We ran PBEsol on HSE06 geometries on Si on Ga's site next to a vacancy of As in zinc-blende GaAs (space group F-43m) (charge +1, spin 1/2, about Cs symmetry, nucleus: As with 1 Si at 2.39 Å and 3 Ga at 2.49 Å, 2.39 Å from the atom with the most spin) (remark: this charge is never the stable one) and found that its quadrupole coupling eQVzz/h of ⁷⁵As is 49.8 MHz and its net spin on the atom (in its Voronoi cell) is 0.044 electrons.